Computed values

Mg4In4Al (Cm)
functional: r²SCAN
⟨dNN⟩ (Al site, 12-fold coordination): 3.134 Å

AlCu5 (P2/m)
functional: GGA-PBEsol
⟨dNN⟩ (Al site, 12-fold coordination): 2.569 Å